Within r2SCAN meta-GGA, tetragonal Ca8AuB5N10 [P4/mmm] is found to have a B_0 of 71 GPa.
In experiments on LiInTe2 (I-42d), the band gap is 1.5 eV (tetragonal, direct). Within HSE06 hybrid DFT, chalcopyrite LiInTe2 [I-42d] is found to have a theoretical smallest valence-to-conduction band separation at the same k-point of 2.32 eV.
Within r2SCAN meta-GGA, the (10-1) surface plane of triclinic EuBi11O11(SO3)6F [P1] is found to have a surface energy of 0.31 J/m2.
PdPtS2 [P42/m] was studied in r2SCAN+rVV10, where its B_0 equals 149 GPa.